First-principles data

Compound  Symmetry  Theory  Result
CuAl₃As₂S₂  P-4m2  PBEsol  formation energy -0.60 eV/atom
VPd₅Te  P4/mmm  r2SCAN  mean atomic volume 17.0 Å^3/atom